First-principles data

With DFT-r2SCAN, we obtain for CoTaTe2 (P21/c) an elastic shear modulus of 16 GPa and a Young's modulus (Y) of 41 GPa. With DFT-r2SCAN, we obtain for monoclinic CuAl3PN5 (P2_1) an elastic shear modulus of 121 GPa and a Young's modulus (Y) of 305 GPa. With r²SCAN+U, we obtain for AcCuO3 (Pm-3m) an elastic shear modulus of 96 GPa and a Young's modulus (Y) of 242 GPa. Calculations on rhombohedral PaTaC2 (R-3m) with DFT-r2SCAN yield an elastic shear modulus of 155 GPa and a Young's modulus (Y) of 385 GPa. With DFT-r2SCAN, we obtain for MgGeSeCl2 (P3m1) an elastic shear modulus of 10 GPa and a Young's modulus (Y) of 24 GPa. Calculations on orthorhombic Sc3Mn4Fe14In4Sn14 (Cmmm) with DFT-r2SCAN yield an elastic shear modulus of 61 GPa and a Young's modulus (Y) of 151 GPa. With DFT-r2SCAN, we obtain for hexagonal InNb3O6 (P-62m) an elastic shear modulus of 37 GPa and a Young's modulus (Y) of 97 GPa. With r²SCAN+rVV10, we obtain for antiperovskite Ba3SnO (Pm-3m) an elastic shear modulus of 29 GPa and a Young's modulus (Y) of 71 GPa.